Calculated properties

[B3LYP-D4/C-PCM with no outer waters] aqueous [MoO2(C2HO4)2(H2O)], distorted octahedral, singlet, ligand bound by 3 carboxyl O, protonated at carboxyl O ×2; ligand, in any protonation state: oxalate: shortest Mo–ligand bond distance among the carboxyl O donors = 1.994 Å, d_max(Mo–O_carboxyl) = 2.330 Å, d(Mo–O_oxo) = 1.688 Å, Mo–OH₂ distance = 2.299 Å